First-principles data

[EAM (force field)] ZrTiFe2 in P4/mmm: bulk elastic modulus = 140 GPa
[r²SCAN+rVV10] chromium selenide bromide (CrSeBr) in Pmmn: bulk elastic modulus = 31 GPa
[DFT-PBEsol] Cd2HgS2Te in Imm2: bulk elastic modulus = 53 GPa
[PET-MAD-S 1.6 (machine-learned potential)] Ga4AlIn3As6Sb2 in Cm: bulk elastic modulus = 56 GPa
[PET-OMat-S (machine-learned potential)] Ta3NbC in C2/m: bulk elastic modulus = 204 GPa
[PET-MAD-S 1.6 (machine-learned potential)] MgTi2Ga2 in P4/mbm: bulk elastic modulus = 94 GPa
[EAM (force field)] Pt2NiCu3 in I4_1/amd: bulk elastic modulus = 177 GPa
[EAM (force field)] PdNi5 in P-3m1: bulk elastic modulus = 166 GPa
[PET-MAD-S 1.6+D3(BJ) (machine-learned potential)] Hf2Ti2SnS10 in C2/m: bulk elastic modulus = 39 GPa
[PET-OMat-S (machine-learned potential)] Ti4Cu2AlPt3 in Amm2: bulk elastic modulus = 156 GPa
[MACE-MPA-0 (machine-learned potential)] Y4AlSe2 in Cmcm: bulk elastic modulus = 70 GPa
[DFT-PBEsol] Hf2Se3 in C2/c: bulk elastic modulus = 87 GPa
[DFT-PBEsol] HgZn3STe3 in Amm2: bulk elastic modulus = 52 GPa
[MACE-MPA-0 (machine-learned potential)] Ti6Pb2O in P-3m1: bulk elastic modulus = 122 GPa
[SevenNet-l3i5+D3(BJ) (machine-learned potential)] InSbSeTe2 in R-3m: bulk elastic modulus = 39 GPa
[PET-OMAD-S (machine-learned potential)] K4Cd2PbSn in Amm2: bulk elastic modulus = 13 GPa
[DFT-PBEsol] Ti2VFe in P4/mmm: bulk elastic modulus = 173 GPa
[PET-OMat-S+D3(BJ) (machine-learned potential)] Sn5GeSe12 in C2: bulk elastic modulus = 15 GPa
[EAM (force field)] L12 AgCu3: bulk elastic modulus = 146 GPa
[DFT-PBEsol] ordered Sn0.3125Ge0.25Si0.4375 in Pm: bulk elastic modulus = 63 GPa
[DFT-PBEsol] AgCuGa2Se4 in I-4: bulk elastic modulus = 66 GPa
[PET-OMat-S (machine-learned potential)] CdHg4STe4 in Imm2: bulk elastic modulus = 36 GPa
[MACE-MPA-0 (machine-learned potential)] Au2Ag3 in Immm: bulk elastic modulus = 98 GPa
[PET-OMat-S (machine-learned potential)] Ta4FePt in P4/mcc: bulk elastic modulus = 218 GPa
[SevenNet-0 (machine-learned potential)] Hf2Cu2SnSiAsP in I2_12_12_1: bulk elastic modulus = 132 GPa
[DFT-r2SCAN] Re3CdGe2 in P6/mmm: bulk elastic modulus = 197 GPa
[DFT-PBEsol] HfCoSi3 in Cmmm: bulk elastic modulus = 168 GPa
[DFT-PBEsol] Ru7Ni3 in P-6m2: bulk elastic modulus = 297 GPa
[MACE-MPA-0 (machine-learned potential)] ZrSe2 in C2/m: bulk elastic modulus = 51 GPa
[DFT-PBEsol] Ta2NbMo3 in P4/mmm: bulk elastic modulus = 243 GPa
[PET-MAD-S 1.6 (machine-learned potential)] Sn2GeSi in I212121: bulk elastic modulus = 54 GPa
[EAM (force field)] FeCo4Pt in P6/mmm: bulk elastic modulus = 209 GPa